A15 AuV3, +1.6% biaxial strain in the (110) plane; mBEEF; density of states within about 0.2 eV of the Fermi level: 1.615 states/eV per atom; energy relative to the unstrained cell: 0.897 meV/atom; mean in-plane stress, positive in tension: 3.154 GPa
BaHfV2O8 (P-3m1); HSE06; lowest optical phonon at the zone centre (negative if imaginary): 15.73 cm⁻¹
MgRuGe2O6 (C2/m); MACE-MPA-0 (machine-learned potential); volume: 11.3 Å³/atom
hexagonal Mo6Ge2P (P-62m, hexagonal), on the lattice of V6Ge2P; r2SCAN-L; density of states within about 0.2 eV of the Fermi level: 0.625 states/eV per atom